Simulation summary

At the r2SCAN meta-GGA level, TiCrGe in Pnma, #62 shows a modulus of rigidity of 79 GPa and a Young modulus of 194 GPa. According to r2SCAN meta-GGA, LiSnPS in Pca21 has a modulus of rigidity of 21 GPa and a Young modulus of 53 GPa. At the DFT (PBEsol) level, MoMnGe in Pnma, #62 shows a modulus of rigidity of 75 GPa and a Young modulus of 201 GPa. According to r2SCAN+rVV10, Rb2CuPd2S4 in Cmcm has a modulus of rigidity of 12 GPa and a Young modulus of 32 GPa. At the r2SCAN+rVV10 level, K2NaAs in P63/mmc shows a modulus of rigidity of 12 GPa and a Young modulus of 30 GPa. At the r2SCAN meta-GGA level, CuMn$_{2}$Te$_{2}$ in P4mm, #99 shows a modulus of rigidity of 21 GPa and a Young modulus of 55 GPa. At the r2SCAN meta-GGA level, NaCa$_{5}$MgNi$_{3}$O$_{12}$ in C2, #5 shows a modulus of rigidity of 77 GPa and a Young modulus of 192 GPa. According to r2SCAN meta-GGA, Sr$_{4}$Y$_{4}$Mn$_{2}$Fe$_{3}$Zr$_{3}$O$_{24}$ in Cc, #9 has a modulus of rigidity of 77 GPa and a Young modulus of 201 GPa.